First-principles data

hybrid DFT (HSE06) gives nitrogen substituting for oxygen in amorphous InGaZnO4 (fourfold-coordinated O site, originally 1.86 Å from Ga, 2.17 Å from In, 2.18 and 2.19 Å from two Zn, Fermi level at the bottom of the conduction band, ½N2 and ½O2 as references) (remark: a learned potential made the glass; not checked against measurements, and a related check on crystals missed; a single hole may be bound too weakly; one site in one model) a formation energy (charge 0) of 4.45 eV. HISS predicts that a defect pair of an O vacancy and interstitial H (V_O–H_i) in β-gallium oxide (at the O site with 4 Ga neighbors (average distance 2.01 Å), spin moment 0 μB in the +3 charge state and 1 μB in the +2 charge state, with the +2 charge state in a metastable structure) (remark: one charge is never the lowest (negative U); the pair isn't bound at some charges; the host also self-traps holes; from an extrapolated curve; such barriers missed their lab check, and real ones can be far lower) has a Marcus capture barrier (hole capture at charge +2) of 2.18 eV. DFT (r2SCAN) gives a Ni-for-Ru substitution (NiRu) in B2 ruthenium aluminide (remark: not checked against measurements) a relaxation volume of -2.7 Å³, a slope of the formation energy with tensile biaxial strain in the (001) plane of 40 meV/% and a slope of the formation energy with tensile strain under uniaxial stress along [100] of 14 meV/%. LAK ΔSCF on r2SCAN geometries predicts that an In atom (neighbours O at 2.09, 2.13, 2.14, 2.16, 2.28 and 2.60 Å; nearest metal In at 3.23 Å) in amorphous In2O3 (defect-free, melt-quenched sample 4) (remark: not checked against measurements; a learned potential made the glass) has a core-level In 3d binding-energy shift (relative to its element's mean in the defect-free film) of 0.14 eV. PBE0-D3(BJ)//ωB97X-D3(BJ) predicts that the dissociative attachment of a free electron to WCl5(NCO) (gas phase, products WCl4(NCO)⁻ and Cl) (remark: not checked against measurements) has a thermochemical threshold energy at 0 K of -1.00 eV. DFT (r2SCAN) predicts that a Ga atom (bonded to 4 O; 3.85 Å from the defect) at an O vacancy holding one H (charge -1; as H on metal; the missing O was bonded to 2 In and 2 Zn; nearest metals In at 1.7 Å, Zn at 1.9 Å, Zn at 2.0 Å, Zn at 2.6 Å and Zn at 3.3 Å) in amorphous In-Ga-Zn oxide (In:Ga:Zn = 1:1:2) (remark: such values missed their lab check; a learned potential made the glass; it may ionize in a larger cell; metals trap two of the electrons, and in HSE06 such forms are almost never as stable as charge +1; includes a lasting rearrangement of the glass) has a quadrupole coupling C_Q of ⁷¹Ga of 21.8 MHz and a field-gradient asymmetry η of 0.51. PBEsol ΔSCF on r2SCAN+rVV10 geometries gives a C atom (in CH3O; bonded to 3 H and O) of reacted Ge(OMe)4 (split into C3H9GeO3 (on Cu) and CH3O (on Cu)) on clean Cu(111) surface (adsorbate coverage of 1.14 per nm²) (remark: not checked against measurements; other products may be lower) a core-level C 1s binding-energy shift (relative to C bonded to 3 H and O in gaseous Ge(OMe)4, after adding the adsorbate-free surface's work function) of -1.47 eV. HSE06-D3(BJ)//r2SCAN+rVV10 predicts that the reaction Si2H6(g) → SiH3* + SiH3* (dissociative adsorption; SiH3 goes to the Si atom and SiH3 to the Ge atom) at two neighbouring rebonded atoms at a step's foot (bare Si and bare Ge) on otherwise H-covered Si(001)-2×1 with rebonded SB steps (4.73 nm² cell) (remark: not checked against measurements) has an adsorption energy before reaction (negative if bound) of -0.72 eV and a reaction energy (from the separated reactants to the product) of -2.75 eV. PBE0-D3(BJ)/SMD//B3LYP-D4 with no outer waters predicts that the aqueous conversion of [Zn(C6H5O3)(H2O)4]⁺ (octahedral, singlet, ligand bound by 1 carbonyl O and 1 phenolic O) to [Zn(C6H5O3)(H2O)2]⁺ (tetrahedral, singlet, ligand bound by 1 carbonyl O and 1 phenolic O) (balanced by liquid water; ligand, in any protonation state: maltolate) (remark: not checked against measurements) has a standard Gibbs energy change at 25 °C of 13.5 kJ/mol. HSE06 at r2SCAN's lattice gives a defect pair of a C-for-O substitution and a Si-for-Hf substitution (CO–SiHf) in m-hafnium oxide (charge -2, at a 4-fold site of O, C1 symmetry, local vibrational mode: the highest of 2, mainly a stretch of O-Si) (remark: its lab check passed, but had no case like this) a harmonic wavenumber of 905 cm-1. DFT (r2SCAN) gives the (10-18)[1-210] symmetric tilt grain boundary in hcp Ru a radius of the largest interstitial hole, to the nearest nucleus of 2.08 Å. r2SCAN on r2SCAN+rVV10 geometries predicts that a Mo atom (in MoO2; bonded to 2 O, and to 3 Rh of the surface) of the adsorbed product of the step MoO2Cl* → MoO2* + Cl* (earlier: MoO2Cl2 dissociates at its bond to Cl) on clean Rh(111) surface (adsorbate coverage of 1.01 per nm²) (remark: the product may have lower forms) has a Bader charge of Mo (ground state) of 1.86 e, a Bader charge of Mo (with the core hole, counting its charge) of 1.41 e and an adsorbate's gain of Bader electrons with the core hole (which overstates the charge transfer) of 1.22. HSE06 on r2SCAN geometries gives an O atom (neighbours Ga at 1.88 Å (which has 3 O), Zn at 2.06 Å (4 O), Zn at 2.09 Å (4 O), In at 2.30 Å (5 O); 2.35 Å from the defect) at an O vacancy (charge +1; the missing O was bonded to 1 In, 1 Ga and 1 Zn; nearest metals Ga at 1.7 Å, In at 1.9 Å, Zn at 2.0 Å, Ga at 3.2 Å and Zn at 3.5 Å) in a-InGaZnO (In:Ga:Zn = 2:1:1) (remark: a learned potential made the glass; this form is never the stable one in HSE06) a net s spin on the atom (in its PAW sphere) of 0.008 electrons and a net p spin on the atom (in its PAW sphere) of 0.064 electrons. transition-state theory on optB88-vdW//r2SCAN+rVV10 predicts that the reaction MoO2Cl2 → MoOCl* + O* + Cl* (in which further bonds part too, opening one of the surface's Si-Si bonds, with one of its O inserted into a bond of the surface) on Si(100) (2×1) reconstructed surface with every dimer atom capped by one Cl (10 Pa gas pressure, 1.18 nm² cell) (remark: r2SCAN+rVV10 missed its lab check on sticking probabilities; a lower path may exist; a structure isn't fully relaxed; its electronic state is in doubt; other bonds change too; the product can fall back, so it assumes a further step that takes 1 s; the saddle may be that of another motion; with estimated vibrations) has a log10 of the net rate per site in s⁻¹, ignoring competing reactions (150 °C) of -27.5, a log10 of the net rate per site in s⁻¹, ignoring competing reactions (250 °C) of -24.9, a log10 of the net rate per site in s⁻¹, ignoring competing reactions (350 °C) of -23.1 and a log10 of the net rate per site in s⁻¹, ignoring competing reactions (450 °C) of -21.8. PBEsol on r2SCAN geometries predicts that an Al atom dissolved interstitially in amorphous Si4O5N2 (mean over the most stable site of each cell) (remark: not checked against measurements; a learned potential made the glass; charge or spin leaves the guest in some cells) has a transition level above valence band (+1/0) of 2.40 eV. r2SCAN+rVV10 gives wurtzite AlN with substitutional Hf (8.33% of cations) and substitutional C (8.33% of anions) (cell and ions relaxed to zero stress, single Al44Hf4C4N44 SQS cell) a volume per cation site of 21.56 Å³, a c/a ratio of 1.558 and a mean internal parameter u of 0.3915. TASK gives an O vacancy near the interface of amorphous Al2O3 on amorphous InGaZn4O7 (5.0 Å into the amorphous InGaZn4O7 from interface 2, at a site bonded to 1 Ga + 3 In + 1 Zn) (remark: one site in one model; a metastable level in HSE06; the glass itself may hold the carrier; the same calculation in HSE06 missed its lab check) a transition level above valence band of amorphous InGaZn4O7 (+1/0) of 1.55 eV. r2SCAN with semicore states predicts that an In atom (bonded to 5 O at 2.04 to 2.23 Å) in a-InGaZnO (In:Ga:Zn = 3:2:1) (defect-free, melt-quenched sample 2) (remark: such values missed their lab check, which had only other elements; a learned potential made the glass) has a quadrupole coupling C_Q of ¹¹⁵In of -214 MHz. rev-vdW-DF2//r2SCAN+rVV10 predicts that the reaction O-H* + Hf(OtBu)4 → O-Hf(OtBu)3* + tBuOH (Hf(OtBu)4 = tetrakis(tert-butoxo)hafnium) at a full inhibitor layer of (dimethylamino)trimethylsilane (bound by SiMe3(NMe2) + H* → SiC3H9* + C2H7N; 2.8 per nm²), less one molecule per cell, on amorphous SiO2 surface with an OH density of 4.1 nm⁻² (surface cell area 1.45 nm²) (remark: not checked against measurements; one patch of a glass that a learned potential made; the slab has a lower form) has a transition-state energy (relative to the separated reactants) of -0.01 eV, an activation barrier (from the adsorbed state) of 0.80 eV, a reaction energy (from the separated reactants to the adsorbed products) of -0.65 eV and a reaction energy (from the separated reactants to the separated products) of -0.20 eV. optB88-vdW//rev-vdW-DF2 predicts that the reaction Ni(CH2CHCH2)(Cp)* + H* → Ni(Cp)* + CH3CHCH2* on Al/Ni-terminated NiAl(110) (remark: this method puts whole depositions too far uphill) has a reaction energy (each species adsorbed separately) of -1.51 eV. r2SCAN+rVV10 gives Pca2₁ ZrO2 with 3.12% Be on cation sites, compensated by vacancies on 1.56% of O sites ((111) layer strained biaxially by 0%, random alloy modelled by a single Zr31BeO63 SQS, no domain walls, long axis as 1 and polarization direction as 3, fluorite taken as the nonpolar reference) (remark: not checked against measurements; functionals disagree widely) a piezoelectric constant e33 of -2.22 C/m². HSE06+rVV10 on r2SCAN+rVV10 geometries gives single Zr atom on freestanding monolayer h-BN with one N vacancy (remark: the same calculation in r2SCAN+rVV10 missed its lab check; a lower state that displaces an atom of the sheet isn't counted) a binding energy (at its deepest site, against the free atom, positive if bound) of 3.99 eV and an energy relative to an adatom on the pristine sheet (at its deepest site) of -2.88 eV. ωB97X-D3(BJ) predicts that the gas-phase ligand-exchange reaction HfF4 + SiH2Cl2 → HfHF3 + SiHCl2F has a transition-state entropy at 298 K and 1 bar (relative to the separated reactants, singlet path, step 2 of 2) of -162.0 J/(mol K) and a zero-point contribution to the transition-state enthalpy (relative to the separated reactants, singlet path, step 2 of 2) of 1.6 kJ/mol. ωB97M-V//ωB97X-D3(BJ) gives the gas-phase reaction Nb(SiH3)Cl4⁻ → Nb(SiH3)Cl3 + Cl⁻ (remark: not checked against measurements) a dissociation energy at 0 K of 2.61 eV.